Computed values

4H-aluminum nitride by r²SCAN → formation energy from the elements -1.6 eV per atom; vs experiment: AlN (wurtzite, P63mc): formation enthalpy -318.4 kJ/mol (300 K)
trigonal VNiCl6 (No. 149) by r2SCAN+U → formation energy from the elements -1.1 eV per atom
orthorhombic VSnF8 (No. 65) by r2SCAN+rVV10 → formation energy from the elements -2.9 eV per atom
orthorhombic Tl2RhLa (No. 63) by PBE → formation energy from the elements -0.4 eV per atom
orthorhombic PtCo6Ge (No. 25) by PBE → formation energy from the elements -0.1 eV per atom
tetragonal MgSm2N4S (No. 129) by r2SCAN+rVV10 → formation energy from the elements -1.3 eV per atom
hexagonal CoHf4P (No. 180) by r²SCAN → formation energy from the elements -0.6 eV per atom
monoclinic tin(II) iodide (No. 12) by r2SCAN+rVV10 → formation energy from the elements -0.5 eV per atom; vs experiment: formation enthalpy -143 kJ/mol (298 K)
Cs2AgI3 (Pnma) by HSEsol → formation energy from the elements -1.3 eV per atom
CsCoS2 (Immm) by r²SCAN → formation energy from the elements -0.9 eV per atom
tetragonal MnLi2I4 (No. 121) by r2SCAN+U → formation energy from the elements -1.1 eV per atom
monoclinic TiPbBaO4 (No. 4) by r²SCAN → formation energy from the elements -2.7 eV per atom
monoclinic Th3B2C3 (No. 10) by PBEsol → formation energy from the elements -0.4 eV per atom
cubic PdMgLiSb (No. 216) by HSE06 → formation energy from the elements -0.7 eV per atom
tetragonal FeNiK2O4 (No. 82) by r2SCAN+rVV10 → formation energy from the elements -1.6 eV per atom
TlAg3S2 (P-3m1) by PBE → formation energy from the elements -0.1 eV per atom; vs experiment: TlAg3S2 (phase not stated): formation enthalpy -118 kJ/mol (298 K, EMF)
tetragonal SnPt2Y2 (No. 127) by PBE → formation energy from the elements -1.1 eV per atom
cubic PdLi6Br8 (No. 225) by r2SCAN+rVV10 → formation energy from the elements -1.5 eV per atom
Heusler Pd2LiGe (No. 225) by PBE → formation energy from the elements -0.6 eV per atom
monoclinic Cr2CaNaO6 (No. 7) by r2SCAN+U → formation energy from the elements -2.2 eV per atom
trigonal Al3FeBa2O8 (No. 143) by r2SCAN+U → formation energy from the elements -3.1 eV per atom
KCdSn (P63/mmc) by LDA → formation energy from the elements -0.1 eV per atom
hexagonal ScU3Sb5 (No. 193) by r2SCAN+rVV10 → formation energy from the elements -0.8 eV per atom
orthorhombic Fe2Mn2O5 (No. 63) by r2SCAN+U → formation energy from the elements -1.8 eV per atom